SrNi6Ge4 (P-6m2); r2SCAN meta-GGA; formation enthalpy: -0.34 eV per atom
Sr24Hf3VO32 (P4/mmm); HSEsol; calculated energy gap: 3.08 eV
Sr₂Pt₄P₃ (I4̄m2); r2SCAN meta-GGA; V/N: 18.9 Å^3/atom
Ga₂AlSb₃ (I4̄m2), (001) facet; r2SCAN meta-GGA; γ_surf: 0.74 J/m²